Simulation summary

Within r2SCAN, a tetragonal Cu4ZrS4(001) slab (I-42m) (10.7 Å film) is found to have a calculated electronic band gap of 1.4 eV.
an orthorhombic In2AlP3(110) slab (Cmc2_1) (8.0 Å film) was studied in HSE12, where its calculated electronic band gap equals 2.8 eV.